Calculated properties

[TASK] Br₆K₂V (#12): magnetic moment = 0.11 μ_B/atom
[HSEsol] GaGe₃Ti₂ (#38), Vac(Ti)⁰ defect (site 1 of 2), supercell size: 54 atoms: density of states within about 0.4 eV of the Fermi energy = 0.305 states/eV per atom
[vdW-DF-C09] LiIrPb2O6 (R3), Bi substituting for Pb (site 2 of 2), 1 in 8: density of states within about 0.4 eV of the Fermi energy = 0.377 states/eV per atom
[DFT (r2SCAN)] MnS₂, P(S) defect in a sheet, substituted fraction x = 1/24: workfunction = 6.05 eV
[hybrid DFT (HSE06)] CoPt (P-1): theoretical energy band gap = 0.00 eV [experimental value: CoPt (phase not stated): band gap = 0 eV (metallic, no gap)]
[vdW-DF3-opt1] Ge₂PtRh (#31): density of states within about 0.4 eV of the Fermi energy = 0.252 states/eV per atom
[DFT-LDA] Pt5SnSb (P4/mmm), In substituting for Sb, 1 in 4: ΔE_sub = -0.27 eV
[DFT (r2SCAN)] LiNb3O8 (P1), neutral O vacancy (site 4 of 8), 36-atom cell: cell spin magnetic moment = 2 μ_B
[DFT-LDA] BiCd₂O₆Sb (#146): V/N = 13.5 A^3/atom
[r²SCAN+rVV10] CuNiSi₂Y(100) surface (#119), film 11.8 angstroms in thickness: density of states within about 0.2 eV of the Fermi energy = 0.496 states/eV per atom
[SevenNet-0 (machine-learned potential)] CuSSb (#62), Bi(Sb) defect, substituted fraction x = 1/8: ΔE_sub = 0.07 eV
[DFT (PBEsol)] Au₅InY₄(110) surface (#123), film 10.0 angstroms in thickness: workfunction = 3.42 eV
[r²SCAN+SOC] AlMg₂Pd₅(100) surface (#55), film 8.1 angstroms in thickness: workfunction = 4.08 eV
[DFT (PBEsol)] CoFe₄NiPd₂(110) surface (#99), film 3.7 angstroms in thickness: specific surface energy = 2.31 J m⁻²
[r²SCAN+D3(BJ)] W2SSeTe2 (P3m1), P substituting for S, 1 in 4: ΔE_sub = 1.38 eV
[r²SCAN+D3(BJ)] HfZrTaTe6 (Cm): V/N = 29.4 A^3/atom